DFT results

| Compound | Symmetry | System | lab value | Theory | Remark | Result |
|---|---|---|---|---|---|---|
| Hf2Nb2TiC5 | I4mm | - | - | PET-OMat-S (machine-learned potential) | - | mean atomic volume 12 Å³ per atom |
| TiHf | Pmm2 | +2% uniaxial strain along [100] | - | PET-OMat-S (machine-learned potential) | - | strain energy E_s 3.624 meV per atom; uniaxial normal stress (compression negative) 2.978 GPa |
| Ge₃C | C2/m | - | - | PBE | - | near-Fermi-level density of states (DOS, window half-width ≈ 0.2 eV) 0.318 states/eV per atom |
| Na₂Bi₂S₃Se | Imm2 | +0.8% uniaxial strain along [001] | - | LDA | - | strain energy E_s 0.360 meV per atom; uniaxial normal stress (compression negative) 0.614 GPa |
| TaMo₃S₈ | Imm2 | +0.5% uniaxial strain along [001] | - | vdW-DF | doubtful | near-Fermi-level density of states (DOS, window half-width ≈ 0.4 eV) 0.240 states/eV per atom |
| Cu₃Sn | Fm3̄m | on the lattice of Ge3Sn | - | PBEsol | - | near-Fermi-level density of states (DOS, window half-width ≈ 0.2 eV) 0.317 states/eV per atom; average band velocity magnitude at E_F 8.743 10⁵ m/s |
| Ca₂TiRuO₆ | I4/m | - | - | PBE+rVV10L | - | near-Fermi-level density of states (DOS, window half-width ≈ 0.2 eV) 0.248 states/eV per atom; spin polarization P close to the Fermi level -93.47 %; maximum atom-resolved spin moment 1.384 Bohr magnetons |
| LuLaSn₆ | P4/mmm | - | - | SevenNet-0 (machine-learned potential) | - | minimum optical phonon frequency ω_min at the Γ point (imaginary modes negative) 12.39 cm⁻¹ |
| rutile GeO2 | P42/mnm | - | band gap = 4.68 eV (rutile) | PBE | - | calculated bandgap 1.2 eV |
| Gd2AuSn4 | P-4m2 | on the lattice of Gd2AuBi4 | - | PBEsol | - | total magnetic moment per atom 2.0 μB per atom |
| SrPbO₂ | Pma2 | - | - | PW91 | - | calculated lowest direct bandgap 1.252 eV |
| TaMoS2Se2 | P-6m2 | - | - | r2SCAN+rVV10 | - | near-Fermi-level density of states (DOS, window half-width ≈ 0.2 eV) 0.423 states/eV per atom |
| Ag₂ZnSiH₈ | P3m1 | - | - | optB88-vdW | - | near-Fermi-level density of states (DOS, window half-width ≈ 0.4 eV) 0.131 states/eV per atom |
| KCrS₂ | R3̄m | - | - | PBEsol | - | arithmetic mean of the Voigt and Reuss shear moduli 37.41 GPa; isotropic Young's modulus in the Voigt–Reuss–Hill (VRH) scheme 93.41 GPa; elastic stiffness constant C11 123.1 GPa; elastic stiffness constant C12 33.37 GPa; elastic stiffness constant C13 35.46 GPa; elastic stiffness constant C33 103.5 GPa |
| GaSb₃SeTe₅ | Imm2 | +1% uniaxial strain along [010] | - | PBEsol | - | mean atomic volume 29 Å³ per atom |
| InGa3O6 | Cm | - | - | RPBE | doubtful | hole effective mass (harmonic mean over directions) 0.661 m0 |